Task: estimate the DFT-r2SCAN result for R3m-structured InGaZnO$_{4}$ with 4.9×10²⁰ Al atoms per cubic centimeter in place of 4% of its Zn atoms (regular array of neutral impurities, Ga and Zn on separate planes, crystal clamped at its undoped r2SCAN lattice) (remark: not checked against measurements).
Answer: mean Δa/a$_{0}$ (free cell) 0.008 %, relative change in lattice parameter c on relaxing the cell -0.037 %, linear strain transverse to c on releasing the cell constraint 0.031 %, fractional lattice constant change divided by dopant number density 0.16 Å³ and calculated change in E$_{g}$ due only to the lattice strain from the dopants 0.000 eV

Task: estimate the DFT-r2SCAN result for SnO$_{2}$:Mo (P42/mnm, 3.12% of Sn sites, [Mo] = 8.6×10²⁰ cm⁻³) (neutral dopants arranged periodically, cell fixed to the undoped r2SCAN cell) (remark: not checked against measurements).
Answer: mean Δa/a$_{0}$ (free cell) -0.031 %, relative change in lattice parameter c on relaxing the cell 0.035 %, linear strain transverse to c on releasing the cell constraint -0.064 %, fractional lattice constant change divided by dopant number density -0.36 Å³ and calculated change in E$_{g}$ due only to the lattice strain from the dopants 0.008 eV

Task: estimate the DFT-r2SCAN result for InGaZnO4 (R3m) with Ti on 4% of the Ga sites (4.9×10²⁰ cm⁻³) (crystal with Ga and Zn in separate layers, periodic array of neutral dopants, at the undoped r2SCAN lattice) (remark: not checked against measurements).
Answer: mean Δa/a$_{0}$ (free cell) 0.112 %, relative change in lattice parameter c on relaxing the cell 0.092 %, linear strain transverse to c on releasing the cell constraint 0.121 %, fractional lattice constant change divided by dopant number density 2.27 Å³ and calculated change in E$_{g}$ due only to the lattice strain from the dopants -0.012 eV

Task: estimate the DFT-r2SCAN result for cubic SiC (3C, F-43m) doped with 4.5×10²⁰ cm⁻³ N (0.926% of the Si sites) (regular array of uncharged dopant atoms, r2SCAN-optimized cell of the undoped host, site point group 3m) (remark: not checked against measurements).
Answer: mean Δa/a$_{0}$ (free cell) -0.081 %, fractional lattice constant change divided by dopant number density -1.80 Å³ and calculated change in E$_{g}$ due only to the lattice strain from the dopants -0.002 eV

Q: What does DFT-r2SCAN give for Mg-doped InGaZnO$_{4}$ (R3m, 11.1% of Zn sites substituted, 1.4×10²¹ cm⁻³) (regular array of neutral impurities, Ga and Zn on separate planes, crystal clamped at its undoped r2SCAN lattice) (remark: not checked against measurements)?
A: The mean Δa/a$_{0}$ (free cell) is -0.019 %, the relative change in lattice parameter c on relaxing the cell is -0.212 %, the linear strain transverse to c on releasing the cell constraint is 0.078 %, the fractional lattice constant change divided by dopant number density is -0.14 Å³ and the calculated change in E$_{g}$ due only to the lattice strain from the dopants is 0.007 eV.

Q: What does DFT-r2SCAN give for R3m-structured InGaZnO$_{4}$ with 7.7×10²⁰ Sb atoms per cubic centimeter in place of 6.25% of its In atoms (regular array of neutral impurities, Ga and Zn on separate planes, crystal clamped at its undoped r2SCAN lattice) (remark: not checked against measurements)?
A: The mean Δa/a$_{0}$ (free cell) is 0.139 %, the relative change in lattice parameter c on relaxing the cell is 0.010 %, the linear strain transverse to c on releasing the cell constraint is 0.203 %, the fractional lattice constant change divided by dopant number density is 1.81 Å³ and the calculated change in E$_{g}$ due only to the lattice strain from the dopants is -0.013 eV.

Task: estimate the DFT-r2SCAN result for R3m-structured InGaZnO$_{4}$ with 7.7×10²⁰ Sb atoms per cubic centimeter in place of 6.25% of its Ga atoms (regular array of neutral impurities, Ga and Zn on separate planes, crystal clamped at its undoped r2SCAN lattice) (remark: not checked against measurements).
Answer: mean Δa/a$_{0}$ (free cell) 0.357 %, relative change in lattice parameter c on relaxing the cell 0.304 %, linear strain transverse to c on releasing the cell constraint 0.384 %, fractional lattice constant change divided by dopant number density 4.66 Å³ and calculated change in E$_{g}$ due only to the lattice strain from the dopants -0.040 eV

Task: estimate the DFT-r2SCAN result for Y-doped InAs (F-43m, 6.25% of In sites substituted, 1.1×10²¹ cm⁻³) (ordered neutral dopants, lattice constants fixed at pristine r2SCAN+rVV10 values) (remark: not checked against measurements).
Answer: mean Δa/a$_{0}$ (free cell) 0.406 %, fractional lattice constant change divided by dopant number density 3.66 Å³ and calculated change in E$_{g}$ due only to the lattice strain from the dopants -0.067 eV

Q: What does DFT-r2SCAN give for InGaZnO4 (R3m) with Nb on 25% of the Ga sites (3.1×10²¹ cm⁻³) (crystal with Ga and Zn in separate layers, periodic array of neutral dopants, at the undoped r2SCAN lattice, site symmetry m) (remark: not checked against measurements; another form is close in energy, and other methods may prefer it)?
A: The mean Δa/a$_{0}$ (free cell) is 1.144 %, the relative change in lattice parameter c on relaxing the cell is 0.945 %, the linear strain transverse to c on releasing the cell constraint is 1.244 %, the fractional lattice constant change divided by dopant number density is 3.73 Å³ and the calculated change in E$_{g}$ due only to the lattice strain from the dopants is -0.127 eV.

Q: What does DFT-r2SCAN give for GaN:Sn (P6_3mc, N_Sn = 9.2×10²⁰ cm⁻³, substitutional on 2.08% of the Ga sublattice) (neutral dopants arranged periodically, cell fixed to the undoped r2SCAN cell) (remark: not checked against measurements)?
A: The mean Δa/a$_{0}$ (free cell) is 0.348 %, the relative change in lattice parameter c on relaxing the cell is 0.410 %, the linear strain transverse to c on releasing the cell constraint is 0.317 %, the fractional lattice constant change divided by dopant number density is 3.80 Å³ and the calculated change in E$_{g}$ due only to the lattice strain from the dopants is -0.073 eV.

Task: estimate the DFT-r2SCAN result for Ge (Fd-3m) doped with 1.85 at.% substitutional Sb (8.1×10²⁰ cm⁻³) (neutral dopants arranged periodically, cell fixed to the undoped r2SCAN cell) (remark: rough, as the carriers share unlike valleys).
Answer: mean Δa/a$_{0}$ (free cell) 0.481 % and fractional lattice constant change divided by dopant number density 5.94 Å³

Task: estimate the DFT-r2SCAN result for Sn-doped InGaZnO$_{4}$ (R3m, 11.1% of In sites substituted, 1.4×10²¹ cm⁻³) (regular array of neutral impurities, Ga and Zn on separate planes, crystal clamped at its undoped r2SCAN lattice) (remark: not checked against measurements).
Answer: mean Δa/a$_{0}$ (free cell) 0.151 %, relative change in lattice parameter c on relaxing the cell 0.303 %, linear strain transverse to c on releasing the cell constraint 0.075 %, fractional lattice constant change divided by dopant number density 1.11 Å³ and calculated change in E$_{g}$ due only to the lattice strain from the dopants -0.021 eV

Q: What does DFT-r2SCAN give for Ge-doped InGaZnO$_{4}$ (R3m, 25% of Zn sites substituted, 3.1×10²¹ cm⁻³) (regular array of neutral impurities, Ga and Zn on separate planes, crystal clamped at its undoped r2SCAN lattice) (remark: not checked against measurements)?
A: The mean Δa/a$_{0}$ (free cell) is 0.791 %, the relative change in lattice parameter c on relaxing the cell is 1.133 %, the linear strain transverse to c on releasing the cell constraint is 0.620 %, the fractional lattice constant change divided by dopant number density is 2.58 Å³ and the calculated change in E$_{g}$ due only to the lattice strain from the dopants is -0.100 eV.

Task: estimate the DFT-r2SCAN result for 4H-SiC:N (P63mc, [N] = 3.0×10²¹ cm⁻³, 6.25% of Si sites) (periodic array of neutral dopants, site beside 4 C (quasi-cubic), at the undoped r2SCAN lattice, site symmetry m) (remark: not checked against measurements; another form is close in energy, and other methods may prefer it).
Answer: mean Δa/a$_{0}$ (free cell) -0.520 %, relative change in lattice parameter c on relaxing the cell -1.001 %, linear strain transverse to c on releasing the cell constraint -0.279 %, fractional lattice constant change divided by dopant number density -1.72 Å³ and calculated change in E$_{g}$ due only to the lattice strain from the dopants 0.036 eV

Q: What does DFT-r2SCAN give for N-doped Si$_{3}$Ge (P-4m2, 1.5×10²¹ cm⁻³, 4.17% of Si sites substituted) (ordered alloy, periodic array of neutral dopants, site beside 4 Si, at the undoped r2SCAN lattice, site symmetry m) (remark: not checked against measurements; another form is close in energy, and other methods may prefer it)?
A: The mean Δa/a$_{0}$ (free cell) is -0.881 %, the relative change in lattice parameter c on relaxing the cell is -0.949 %, the linear strain transverse to c on releasing the cell constraint is -0.846 %, the fractional lattice constant change divided by dopant number density is -5.84 Å³ and the calculated change in E$_{g}$ due only to the lattice strain from the dopants is -0.054 eV.

Task: estimate the r2SCAN+rVV10 result for Re-doped 2H-MoSe$_{2}$ (P63/mmc, 12.5% of Mo sites substituted, 2.0×10²¹ cm⁻³) (undoped r2SCAN+rVV10 cell shape and volume, layered bulk with periodically placed neutral dopants) (remark: not checked against measurements; rough, as the carriers share unlike valleys).
Answer: mean Δa/a$_{0}$ (free cell) -0.159 %, relative change in lattice parameter c on relaxing the cell -0.438 %, linear strain transverse to c on releasing the cell constraint -0.019 %, fractional lattice constant change divided by dopant number density -0.79 Å³ and calculated change in E$_{g}$ due only to the lattice strain from the dopants -0.022 eV

Task: estimate the DFT-r2SCAN result for ZnO (hexagonal, P63mc) with 2.78% Si occupancy on the Zn site (1.2×10²¹ cm⁻³) (neutral dopants arranged periodically, cell fixed to the undoped r2SCAN cell) (remark: not checked against measurements).
Answer: mean Δa/a$_{0}$ (free cell) 0.125 %, relative change in lattice parameter c on relaxing the cell 0.306 %, linear strain transverse to c on releasing the cell constraint 0.034 %, fractional lattice constant change divided by dopant number density 1.06 Å³ and calculated change in E$_{g}$ due only to the lattice strain from the dopants -0.009 eV

Task: estimate the DFT-r2SCAN result for Be-doped GaAs (F-43m, 6.25% of Ga sites substituted, 1.4×10²¹ cm⁻³) (neutral dopants arranged periodically, cell fixed to the undoped r2SCAN cell).
Answer: mean Δa/a$_{0}$ (free cell) -0.581 % and fractional lattice constant change divided by dopant number density -4.23 Å³

Task: estimate the DFT-r2SCAN result for SnO$_{2}$:Ti (P42/mnm, 2.08% of Sn sites, [Ti] = 5.7×10²⁰ cm⁻³) (neutral dopants arranged periodically, cell fixed to the undoped r2SCAN cell) (remark: not checked against measurements).
Answer: mean Δa/a$_{0}$ (free cell) -0.093 %, relative change in lattice parameter c on relaxing the cell -0.141 %, linear strain transverse to c on releasing the cell constraint -0.069 %, fractional lattice constant change divided by dopant number density -1.62 Å³ and calculated change in E$_{g}$ due only to the lattice strain from the dopants 0.034 eV

Q: What does DFT-r2SCAN give for InGaZnO4 (R3m) with Sn on 6.25% of the Zn sites (7.7×10²⁰ cm⁻³) (crystal with Ga and Zn in separate layers, periodic array of neutral dopants, at the undoped r2SCAN lattice) (remark: not checked against measurements)?
A: The mean Δa/a$_{0}$ (free cell) is 0.350 %, the relative change in lattice parameter c on relaxing the cell is 0.536 %, the linear strain transverse to c on releasing the cell constraint is 0.257 %, the fractional lattice constant change divided by dopant number density is 4.56 Å³ and the calculated change in E$_{g}$ due only to the lattice strain from the dopants is -0.045 eV.

Task: estimate the DFT-r2SCAN result for Si3Ge (P-4m2) with Sb on 2.08% of the Si sites (7.5×10²⁰ cm⁻³) (ordered alloy, periodic array of neutral dopants, site beside 2 Si and 2 Ge, at the undoped r2SCAN lattice, site symmetry mm2) (remark: not checked against measurements; another form is close in energy, and other methods may prefer it; rough, as the carriers share unlike valleys).
Answer: mean Δa/a$_{0}$ (free cell) 0.255 %, relative change in lattice parameter c on relaxing the cell 0.327 %, linear strain transverse to c on releasing the cell constraint 0.219 %, fractional lattice constant change divided by dopant number density 3.38 Å³ and calculated change in E$_{g}$ due only to the lattice strain from the dopants 0.012 eV

Task: estimate the DFT-r2SCAN result for Si-doped InGaZnO$_{4}$ (R3m, 25% of Zn sites substituted, 3.1×10²¹ cm⁻³) (regular array of neutral impurities, Ga and Zn on separate planes, crystal clamped at its undoped r2SCAN lattice) (remark: not checked against measurements).
Answer: mean Δa/a$_{0}$ (free cell) 0.449 %, relative change in lattice parameter c on relaxing the cell 0.309 %, linear strain transverse to c on releasing the cell constraint 0.519 %, fractional lattice constant change divided by dopant number density 1.46 Å³ and calculated change in E$_{g}$ due only to the lattice strain from the dopants -0.048 eV

Task: estimate the DFT-r2SCAN result for cubic In$_{2}$O$_{3}$ (Ia-3) doped with 1.9×10²¹ cm⁻³ Cl (4.17% of the O sites) (neutral dopants arranged periodically, cell fixed to the undoped r2SCAN cell) (remark: not checked against measurements).
Answer: mean Δa/a$_{0}$ (free cell) 1.104 %, fractional lattice constant change divided by dopant number density 5.78 Å³ and calculated change in E$_{g}$ due only to the lattice strain from the dopants -0.188 eV

Q: What does DFT-r2SCAN give for ZnO:Al (P6_3mc, N_Al = 5.9×10²⁰ cm⁻³, substitutional on 1.39% of the Zn sublattice) (neutral dopants arranged periodically, cell fixed to the undoped r2SCAN cell) (remark: not checked against measurements)?
A: The mean Δa/a$_{0}$ (free cell) is -0.011 %, the relative change in lattice parameter c on relaxing the cell is 0.036 %, the linear strain transverse to c on releasing the cell constraint is -0.034 %, the fractional lattice constant change divided by dopant number density is -0.18 Å³ and the calculated change in E$_{g}$ due only to the lattice strain from the dopants is 0.000 eV.